Calculated properties

| crystal | symmetry | case | theory | ⁶⁹Ga quadrupolar coupling constant C<sub>Q</sub> [MHz] | spin density integrated over the atom's Voronoi cell [electrons] |
|---|---|---|---|---|---|
| beta-Ga<sub>2</sub>O<sub>3</sub> | #12 | Zn-Si pair (Zn<sub>Ga</sub>–Si<sub>Ga</sub>), charge +1, spin 1/2, on the Ga site with 4 O at a mean 1.84 Å and the Ga site with 4 O at a mean 1.84 Å, about C1 symmetry, nucleus: Ga with 4 O at 1.81 to 1.91 Å, 1.91 Å from the atom with the most spin | DD-PBE0 on HSE06 geometries | 29.8 | -0.006 |
| wurtzite GaN | P63mc | Fe on Ga's site next to Sn on Ga's site, charge 0, spin 2, about Cs symmetry, nucleus: Ga with 4 N at 1.92 to 1.96 Å, 3.08 Å from the atom with the most spin, mean of 2 alike | DD-PBE0 on HSE06 geometries | -7.38 | 0.006 |
| ZnGaInO<sub>4</sub> | #10 | Zn-W pair (Zn<sub>Ga</sub>–W<sub>In</sub>), Ga and Zn ordered in rows, charge +1, spin 1/2, on the In site with 6 O at a mean 2.19 Å, about C1 symmetry, nucleus: Ga with 5 O at 1.86 to 2.12 Å, 3.64 Å from the atom with the most spin | DD-PBE0 on HSE06 geometries | 18.7 | 0.003 |